Within DFT-r2SCAN, a neutral vacant iron site (VFe) (site 2 of 3) in NiPt6Fe5 (space group Cmmm) (36-atom cell) is found to have a density of states within about 0.4 eV of the Fermi energy of 0.576 states/eV per atom, an electron spin polarization in an energy window around EF of -51.10 %, a net spin magnetic moment per cell of 55.83 μ_B and a largest single-site spin moment (m_max) of 3.471 μ_B. Within rVV10, Sn4VSe10 (space group C2/m) is found to have a mean layer spacing of 5.853 Å.